Q: What does r²SCAN+D4 give for a Ga2AlAs3(010) slab (Imm2, #44) (6.0 Å thick film)?
A: The E_vac − E_VBM is 5.50 eV.

Q: What does PBE give for an AgCuAl2O4(11-20) slab (P-6m2, #187) (5.8 Å thick film)?
A: The electron affinity is 3.65 eV.

Q: What does HSE06@PBE give for the (11-20) surface of MgZn3O4 (P3m1) (4.9 Å film)?
A: The E_vac − E_VBM is 7.31 eV.

Task: estimate the PBEsol result for CoNi (P-6m2, #187).
Answer: length of lattice vector a 2.450 Å and c 3.991 Å

Task: estimate the AM05 result for Li2RhGa (F-43m, #216).
Answer: average DOS within approximately ±0.2 eV of the Fermi level 0.331 states/eV per atom and avg. Fermi velocity vF 7.772 10⁵ m/s

Q: What does LDA give for ordered Si1.5Ge0.5C (P21, #4)?
A: The average DOS within approximately ±0.4 eV of the Fermi level is 0.166 states/eV per atom.

Q: What does HSE06@PBE give for an ordered Al0.5Ga0.5As(010) slab (Cm, #8) (4.0 Å thick film)?
A: The electron affinity is 3.43 eV.

Task: estimate the PBE result for an AuCuSn2(11-20) slab (P-6m2, #187) (6.5 Å thick film).
Answer: γ_surf 0.71 J/m2